La5Cd2Sn in I4/mcm, -2.4% biaxial strain in the (001) plane / DFT-PBEsol / V/N 29.8 Å³/atom